| Compound | Symmetry | System | Theory | Remark | Result |
|---|---|---|---|---|---|
| Al₄Sb₃As | P4̄3m, cubic | point defect Re_Al, ordered phase of the alloy | r2SCAN+rVV10 with HSE06 band edges | spin-orbit coupling matters here, and is left out; less sure for a partly filled d or f shell; a charge may not be stable | transition level above valence band (+2/+1) 0.12 eV; transition level below conduction band (+2/+1) 1.30 eV; transition level above valence band (0/-1) 1.34 eV; transition level below conduction band (0/-1) 0.08 eV |
| amorphous In-Zn-O with In:Zn = 1:3 | - | O atom (bonded to 4 Zn; 3.59 Å from the defect) at an O vacancy (charge 0; the missing O was bonded to 2 In and 2 Zn; nearest metals In at 1.5 Å, In at 2.0 Å, Zn at 2.5 Å, Zn at 2.9 Å and Zn at 3.0 Å) | r2SCAN meta-GGA | not checked against measurements; a learned potential made the glass; includes a lasting rearrangement of the glass; with the core hole its sign may differ | initial-state O 1s binding-energy shift (relative to its element's mean in the defect-free film) -0.01 eV; initial-state O 1s binding-energy shift (relative to the same atom without the defect) 0.00 eV |
| amorphous In-Ga oxide (In:Ga = 1:1) | - | Ga atom (bonded to 4 O; to 5 O without the defect; 2.18 Å from the defect) at an O vacancy (charge +2; the missing O was bonded to 3 In and 1 Ga; nearest metals In at 2.1 Å, Ga at 2.2 Å, In at 2.3 Å, In at 2.6 Å and Ga at 3.4 Å) | r2SCAN meta-GGA | such values missed their lab check; a learned potential made the glass | quadrupole coupling C_Q of ⁷¹Ga 19.2 MHz; field-gradient asymmetry η 0.76 |
| SiOCN (amorphous, 11 at% H, model formula Si₄₀O₄₀N₁₈C₁₀H₁₄) | - | reaction Si-N + CH3OH → Si-OCH3 + H-N of one molecule with one Si-N bond, Si–N scission at a site chosen as representative, 1.78 Å bond, target Si bound to 1 O, 2 N and 1 C, leaving-group N shared by 3 Si with its other bonds at 109° and 126° to the cleaved one | rev-vdW-DF2 on r2SCAN+rVV10 geometries | the same calculation in r2SCAN+rVV10 missed its lab check on reaction energies; the glass is a bond-switching model; the attacked bond doesn't fully break | reaction energy (from the free gas and the empty glass, negative if favourable) 1.63 eV |
| pristine monoclinic HfO₂(1̄11) | - | Cl atom (bonded to Si, and to Hf of the surface; Cl-Si 2.15 Å, Cl-surface Hf 2.83 Å) of intact adsorbed Si2Cl6, coverage = 0.76/nm2 | r2SCAN on r2SCAN+rVV10 geometries | at best metastable, as a reacted form is lower | Bader charge of Cl (ground state) -0.73 e; Bader charge of Cl (with the core hole, counting its charge) -0.04 e; adsorbate's gain of Bader electrons with the core hole (which overstates the charge transfer) 0.15 |
| 2-atom Re cluster on the bare TaC(100) surface | - | most stable structure located, not reacted with the substrate | r2SCAN+rVV10 | this method missed its lab check | binding energy per atom against isolated adatoms (positive if bound) 1.01 eV; energy to detach one atom as an isolated adatom 2.01 eV; energy per atom relative to the bulk metal 2.63 eV; binding energy per atom against free atoms (positive if bound) 5.33 eV |
| partially Br-exchanged AlN(101̄0) (2.2 NH₂ per nm² replaced by Br), originally with one NH₂ on each top Al and one H on each top N | - | A = 0.93 nm² per surface cell | RPBE//r2SCAN+rVV10 | - | shift of the vacuum level from the unmodified surface (against the potential deep in the slab) 0.92 eV |
| reaction [Sn(C₃H₃O₄)(H₂O)₃]⁺ ⇌ [Sn(C₃H₂O₄)(H₂O)₂] + H₂O + H⁺ in aqueous solution | - | ligand, in any protonation state: malonate | DLPNO-CCSD(T)/CBS//B3LYP-D4 plus ωB97M-V/SMD solvation with no outer waters and a literature proton hydration energy | the same calculation in ωB97M-V/SMD missed its lab check; the method's mean absolute error on like measurements is 4.4 log units | pKa at 25 °C -3.3 |
| alpha-germanium | - | (V_Ge–In_Ge) defect complex, total magnetization (μB): 1 for q = -2, 0 for q = -3 | DD-r2SCAN | it has rearranged away from the named sites; depends on the cell's size; such values missed their lab check | relaxation energy (charge -2, from the geometry of charge -3) 0.02 eV; Huang Rhys factor (charge -2, from the geometry of charge -3) 1.1; effective phonon energy (charge -2, along the -2/-3 configuration coordinate) 18 meV; relaxation energy (charge -3, from the geometry of charge -2) 0.02 eV; Huang Rhys factor (charge -3, from the geometry of charge -2) 1.1; effective phonon energy (charge -3, along the -2/-3 configuration coordinate) 19 meV |
| gas-phase reaction Zn(Me-amd)2 → Zn(Me-amd) + Me-amd | - | Me-amd: N,N'-dimethylacetamidinato | a collision-limit estimate on ωB97M-V//PBE0-D3(BJ) | not checked against measurements | log10 of an upper bound on the high-pressure rate constant in s⁻¹ (200 °C) -18.9; log10 of an upper bound on the high-pressure rate constant in s⁻¹ (300 °C) -11.9; log10 of an upper bound on the high-pressure rate constant in s⁻¹ (400 °C) -7.1 |
| BiSbTe3 | P2/m | H on Te's site, an ordered alloy, on the 2n site with 1 Sb + 2 Bi neighbours at a mean 3.04 Å | HSE06 hybrid DFT | this charge state isn't settled | distance from the H atom to its nearest neighbour, Sb (charge +1) 1.75 Å; displacement of the H atom from the lattice site (charge +1) 1.22 Å; distance from the H atom to its nearest neighbour, Sb (charge -1) 1.73 Å; displacement of the H atom from the lattice site (charge -1) 1.29 Å |
| antiparallel bilayer of H-WTe2 on GaS in AbbA CbC stacking | - | stacking written from the bottom layer up, anion sites capitalized, lattice mismatch fully accommodated by strain | optB86b-vdW | not checked against measurements; sensitive to the choice of valence shells | energy relative to AbbA BaB stacking 14.38 meV per unit cell; interlayer spacing between the facing atomic planes 3.359 Å |
| amorphous indium gallium zinc oxide with an atomic ratio of In:Ga:Zn = 1:1:2 | - | O atom (bonded to 1 In, 1 Ga and 2 Zn; 2.70 Å from the defect) at an O vacancy (charge +2; the missing O was bonded to 2 In, 1 Ga and 1 Zn; nearest metals In at 2.3 Å, Zn at 2.5 Å, Ga at 2.8 Å, In at 2.8 Å and Ga at 3.0 Å) | LAK on r2SCAN geometries | such values missed their lab check; a learned potential made the glass | quadrupole coupling C_Q of ¹⁷O -1.28 MHz |
| gas-phase reaction of ScBr₃ with HN(CH₃)₂ to form Sc(N(CH₃)₂)Br₂ by proton transfer and HBr elimination | - | - | ωB97X-D3(BJ) | - | Sc-N distance (new bond in the first product) 1.93 Å; Sc-N Mayer bond order (new bond in the first product) 1.09; Hirshfeld charge on the Sc in the first product 0.62 e; H-Br distance (new bond in the second product) 1.42 Å; H-Br Mayer bond order (new bond in the second product) 0.99 |
| AlH3(N(CH3)3) adsorbed on Al/Ir-terminated IrAl(110) precovered with 9.8 F per nm² | - | 1.02 nm² cell | optB88-vdW//rev-vdW-DF2 | the same calculation in rev-vdW-DF2 missed its lab check on clean surfaces; the surface itself rearranges; a bond is so stretched that an adsorbate may be little more than its pieces; the layer rearranges into a lower form than its reference; it may split as it lands; the layer has a lower arrangement that the search missed; the search may have missed a lower arrangement of the layer; may include a further rebuilding of the surface | adsorption energy (negative if bound) -4.93 eV |
| amorphous-phase Ga₂O₃ | - | Ga atom (bonded to 5 O; 3.91 Å from the defect) (the lower in coupling of 2 such) at an O vacancy holding one H (charge +1; as H on metal; the missing O was bonded to 3 Ga; nearest metals Ga at 1.7 Å, Ga at 1.9 Å, Ga at 2.8 Å, Ga at 2.9 Å and Ga at 3.2 Å) | HSE06 on r2SCAN geometries | such values missed their lab check; a learned potential made the glass | quadrupole coupling C_Q of ⁷¹Ga -21.6 MHz |
| bare monoclinic ZrO2(001) | - | etch step *OH + *OH → *O + H2O(g) (H2O forming from OH and a neighbouring OH; once the site has reacted with 2 HBr), 1.07 nm² cell | HSE06-D3(BJ)//r2SCAN+rVV10 | not checked against measurements; the initial surface may have a lower form; the surface is metastable, as it has a lower form | reaction energy (to the separated products) 1.31 eV |
| Ru₅₀Mo₅₀ in amorphous form | - | simulated melt quench, clamped nuclei | LDA + Kubo-Greenwood on PBEsol geometries | the same calculation in r2SCAN missed its lab check on glasses; a learned potential made the glass | residual resistivity 100 μΩ cm |
| neutral hydrolysis of the Si–C bond of the SiC or SiCO model cluster SiF₃-CH(SiH₃)₂ in water | - | neat H₂O, associative path, 3 added explicit H₂O | ωB97M-V/C-PCM//B3LYP-D4 | this method missed its lab check; a structure keeps a stray imaginary mode | Gibbs energy of the product complex relative to the separated reactants (25 °C) -44.3 kJ/mol |
| bare (001) face of beta-phase Mo₂N | - | etch step *NH + HCl(g) → Cl (on 2 Mo) + *NH-H (HCl splitting its H-Cl bond; once the site has reacted with 1 HCl), A = 1.44 nm² per surface cell | transition-state theory on rev-vdW-DF2//r2SCAN+rVV10 | not checked against measurements; a barrierless path may exist; a higher saddle may lie on the way; a lower path may exist; its electronic state is in doubt; r2SCAN+rVV10's magnetism here may be an artefact; the saddle covers only a later part of the step; the surface is metastable, as it has a lower form | log10 of the rate constant of crossing the barrier in s⁻¹ (from the start of the path, 25 °C) -11.3; log10 of the rate constant of crossing the barrier in s⁻¹ (from the start of the path, 250 °C) -0.9; log10 of the rate constant of crossing the barrier in s⁻¹ (from the start of the path, 600 °C) 4.6 |
| OH⁻-mediated W–O bond scission in the WO₃ model cluster WO₂(OH)-OWO₂OH in water | - | hydrolytic pathway, 1 M etchant, 3 added explicit waters | DLPNO-CCSD(T)/CBS//B3LYP-D4 plus ωB97M-V/SMD solvation | this method missed its lab check; includes the metal's uptake of water; the metal may hold too few waters; forms with a further bridge, which can be much lower, were left out | Gibbs energy of the product complex relative to the separated reactants (25 °C) -89.1 kJ/mol |
| amorphous In-Ga-O with In:Ga = 2:1 | - | In atom (neighbours O at 2.14, 2.15, 2.15, 2.32 and 2.55 Å; H at 1.74 Å; nearest metal Ga at 3.24 Å; 1.74 Å from the defect) at interstitial H (charge -1; as H on metal; nearest metals In at 1.7 Å, In at 2.7 Å, In at 2.9 Å, In at 3.3 Å and In at 3.4 Å) | LAK on r2SCAN geometries | such values missed their lab check, which had only other elements; a learned potential made the glass; usually not the lowest form at this charge; includes a lasting rearrangement of the glass | quadrupole coupling C_Q of ¹¹⁵In -385 MHz; field-gradient asymmetry η 0.53 |
| 2H-molybdenum disulfide | - | point defect Hᵢ, total magnetization (μB): 1 for q = 0, 0 for q = -1 | r2SCAN + one-dimensional multiphonon theory with HSE06 coupling | from an extrapolated curve; such values missed their lab check badly, and real capture can be far faster | direct multiphonon capture cross-section at 300 K (electron capture at charge 0) 5.8e-16 cm² |
| zinc-blende GaP | F-43m | Pt on Ga's site | HSE06 hybrid DFT | spin-orbit coupling matters here, and is left out; less sure for a partly filled d or f shell; a charge may not be stable | transition level above valence band (-2/-3) 2.19 eV; transition level below conduction band (-2/-3) 0.07 eV |